Calculated properties

gaseous ClF3, name: chlorine trifluoride | ωB97M-V//ωB97X-D3(BJ) | energy of the relaxed cation relative to the cation at the neutral geometry: -0.43 eV | energy change of the anion on relaxation from the neutral geometry: -2.32 eV
gaseous Sc(SiH3)Cl2, name: dichloro(silyl)scandium | ωB97M-V//ωB97X-D3(BJ) | energy change on relaxation and rearrangement of the cation after vertical ionization: -1.61 eV | energy change of the anion on relaxation from the neutral geometry: -0.30 eV